DFT results

Q: What does GGA-PBEsol give for the band of the symmetric N-H stretch of NH2 bonded to Si (2 modes per cell) at the reacting site before the step N-H* + HfCl4 → N-HfCl3* + HCl on amorphous Si₃N₄ surface carrying 4.3 × 10¹⁴ NH₂/cm² and 4.3 × 10¹⁴ NH/cm² (A_cell = 1.2 nm²) (remark: one small patch, and a learned potential made the glass)?
A: The mean length of the stretching bonds is 1.024 Å.

Q: What does RPBE on r2SCAN+rVV10 geometries give for a ferroelectric Pca2_1 Hf₀.₅Zr₀.₅O₂(111) film sandwiched between Ru(0001) electrodes under short-circuit conditions (6 cation planes thick, ordered alloy, hcp Ru strained to fit the film, abrupt single-domain model, polarization counted from cubic fluorite, with Sc in place of all the outermost cations and 1/2 O removed for each outermost cation at its top interface, polarized away from the top interface) (remark: not checked against measurements)?
A: The out-of-plane electric field in the film (negative if it opposes the polarization) is -1.4 MV/cm.

Q: What does PBEsol on r2SCAN geometries give for interstitial Ti diffusion in VN [#187] (remark: not checked against measurements)?
A: The energy of the true interstitial above the lowest form, where it takes a host atom's site is 1.24 eV.

Q: What does RPBE + transition-state theory with a kT/h prefactor give for a near-interface Ge dangling bond with two Si and one Ge back-bonds at SiO₂ on strain-relaxed Si₀.₅Ge₀.₅(001) (0.9 Å into the Si0.5Ge0.5 from interface 1, total charge 0, reaction: Ge-H → H in one of that atom's back bonds) (remark: one path at one site in one model; the same calculation in HSE06 missed its lab check)?
A: The log10 of the zero-point-corrected forward rate per second (at 125 °C) is -4.9 and the log10 of the zero-point-corrected forward rate per second (at 400 °C) is 2.6.

Q: What does r2SCAN+rVV10 give for a cubic ZnO (100) slab model (rock salt, Fm-3m, 8 cation layers, no substrate) (2 by 2 cell, each surface having taken up 2 HF for every 36 Å²) (remark: not checked against measurements)?
A: The surface stress along the cell's 6.02 Å edge (positive if tensile) is 0.81 N/m, the surface stress perpendicular to the cell's 6.02 Å edge (positive if tensile) is 0.80 N/m and the magnitude of the shear surface stress along the cell's 6.02 Å edge is 0.00 N/m.

Task: estimate the r²SCAN result for Mg on Al's site next to N on O's site in α-Al2O3 [R-3c] (charge +3, C1 symmetry, atom: the defect's N, with 2 O and 1 Mg as neighbours).
Answer: single-atom (Einstein) wavenumber (stiffest axis, with all other atoms held) 934 cm-1, single-atom (Einstein) wavenumber (middle axis, with all other atoms held) 748 cm-1 and single-atom (Einstein) wavenumber (softest axis, with all other atoms held) 396 cm-1

Q: What does HSE06 on r2SCAN geometries give for an O atom (bonded to 3 Ga; 2.90 Å from the defect) at an O vacancy (charge 0; the missing O was bonded to 2 In and 2 Ga; nearest metals Ga at 1.6 Å, In at 1.8 Å, In at 2.5 Å, Ga at 2.8 Å and Zn at 2.9 Å) in amorphous multicomponent oxide with In, Ga and Zn cations in a mole ratio of 2:3:1 (remark: such values missed their lab check; a learned potential made the glass)?
A: The quadrupole coupling C_Q of ¹⁷O is 5.59 MHz.

Task: estimate the DD-r2SCAN result for substitutional Si on the Ga site next to a vacant Ga site in wurtzite GaN (total magnetic moment 1 μB for q = -1 and 0 μB for q = -2) (remark: such values missed their lab check).
Answer: emission width at 0 K (electron capture at charge -1) 0.44 eV and emission width at 0 K (hole capture at charge -2) 0.39 eV

Q: What does HSE give for substitutional Be on the Ga site next to substitutional Li on the Ga site in β-Ga₂O₃ (charge -2, spin 1/2, on the Ga site with 4 O at a mean 1.84 Å and the Ga site with 6 O at a mean 2.00 Å, about C1 symmetry, nucleus: O with 3 Ga at 1.86 to 1.95 Å, 2.67 Å from the atom with the most spin)?
A: The isotropic ¹⁷O hyperfine coupling a is -13.9 MHz, the axial ¹⁷O hyperfine coupling b (A∥ = a + 2b) is -10.5 MHz, the quadrupole coupling eQVzz/h of ¹⁷O is 5.23 MHz, the field-gradient asymmetry η is 0.06, the net spin on the atom (in its Voronoi cell) is 0.056 electrons and the net s spin on the atom (in its PAW sphere) is 0.002 electrons.

Task: estimate the r2SCAN+rVV10 result for the band of the S-H stretch of weakly hydrogen-bonded SH2 bonded to Zn (one mode per cell) at the reacting site after the step S-H* + HfCl4 → S-HfCl3* + HCl on H₂S/zb-ZnS(110) (one molecule per top-layer Zn, 1/3 dissociated into SH and H) (A_cell = 1.2 nm²) (remark: not checked against measurements; the product may have lower forms).
Answer: infrared intensity (per cell, field normal to the surface) 1.1 km/mol

Q: What does RPBE//rev-vdW-DF2 give for the splitting of surface-bound CH₃C(O)₂CHC(CH₃)O into surface-bound acac and one O adatom on the (100) face of rhodium (acac: acetylacetonate) (remark: not checked against measurements)?
A: The reaction energy (each species adsorbed separately) is -0.61 eV.

Q: What does r2SCAN ΔSCF on r2SCAN+rVV10 geometries give for an I atom (no bond to the surface; accepting 3 H bonds from N; one of 2 alike) of reacted SiH2I2 (split into SiH2 (on N) and 2 × I (with no bond to the surface)) on (111) face of TiN with NH filling all positions of the missing next nitrogen layer (adsorbate coverage of 1.08 per nm²) (remark: not checked against measurements; an idealized termination; other products may be lower; a charge-transfer final state, so the main line may lie higher)?
A: The core-level I 3d5/2 binding-energy shift (relative to I bonded to Si in gaseous SiH2I2, after adding the adsorbate-free surface's work function) is -6.47 eV and the final-state (screening) part of the I 3d5/2 shift (relative to I bonded to Si in gaseous SiH2I2, after adding the adsorbate-free surface's work function) is -2.18 eV.

Task: estimate the transition-state theory with Eckart tunneling on ωB97M-V//ωB97X-D3(BJ) result for the gas-phase protolysis Pt(CH3)3Cp + CH3OH → Pt(CH3O)(CH3)3 + CpH (remark: this method missed its lab check on rates).
Answer: log10 of the reaction probability per collision (100 °C, high-pressure limit) -20.3, log10 of the reaction probability per collision (200 °C, high-pressure limit) -16.6, log10 of the reaction probability per collision (300 °C, high-pressure limit) -14.7 and log10 of the reaction probability per collision (400 °C, high-pressure limit) -13.3

Task: estimate the HSE06 ΔSCF on r2SCAN geometries result for an In atom (neighbours O at 2.11, 2.14, 2.16, 2.24, 2.34 and 2.36 Å; nearest metal Ga at 3.14 Å; 3.28 Å from the defect) at interstitial H (charge +1; as a hydroxyl; nearest metals Ga at 2.3 Å, Ga at 2.5 Å, In at 2.8 Å, Ga at 2.8 Å and In at 3.3 Å) in amorphous oxide of In and Ga in the atomic ratio 1:5 (remark: not checked against measurements; a learned potential made the glass; includes a lasting rearrangement of the glass; without the cell's charged background, about 0.2 eV higher per unit of positive charge).
Answer: core-level In 3d binding-energy shift (relative to its element's mean in the defect-free film) 0.19 eV

Q: What does r2SCAN with HSE06 band edges give for substitutional Re on the Y site in rhombohedral YOF (at the chemical-potential limit giving the lowest formation energy, Δμ(Re) = 0 eV, Δμ(Y) = -6.21 eV (elemental references)) (remark: an unsure finite-size correction; not checked against measurements)?
A: The formation energy with Fermi level at valence band top (charge +4) is -6.76 eV and the formation energy with Fermi level at valence band top (charge -4) is 25.27 eV.

Q: What does HSE give for Si on Hf's site next to interstitial H in HfSiO4 [I41/amd] (charge +2, spin 1/2, about C1 symmetry, nucleus: O with 1 Si at 1.61 Å and 2 Hf at 2.11 to 2.26 Å, 2.61 Å from the atom with the most spin)?
A: The net p spin on the atom (in its PAW sphere) is 0.038 electrons.